DFT results

SiGe (R3), neutral Ge vacancy (site 3 of 4), 48-atom cell
functional: HSE06
remark: doubtful
total magnetic moment per cell: 0.250 Bohr magnetons
maximum atom-resolved spin moment: 0.031 Bohr magnetons

LiNbO3-type MgTiO3 (#161), Fe atom occupying a Mg lattice site (FeMg), 1 in 8
functional: r2SCAN+rVV10
total magnetic moment per cell: 4 Bohr magnetons
maximum atom-resolved spin moment: 3.609 Bohr magnetons

2H-SnS2 (#164), B atom occupying a Sn lattice site (BSn), 1 in 9
functional: rVV10
total magnetic moment per cell: 0.999 Bohr magnetons
maximum atom-resolved spin moment: 0.227 Bohr magnetons

PdNi7 (#225), neutral Ni on the Pd site (NiPd), 32-atom cell
functional: PBEsol
remark: doubtful
total magnetic moment per cell: 19.04 Bohr magnetons